formula	space group	functional	largest normal-mode wavenumber at the simulation cell's Brillouin-zone center [1/cm]	VRH Poisson's ratio	longitudinal sound speed in the polycrystalline material [km s⁻¹]	v$_t$ (polycrystal) [km s⁻¹]	Debye temperature (elastic) [K]
MgZrNi$_4$	F-43m, #216	DFT (r2SCAN)	351.3	0.299	6.038	3.236	456.1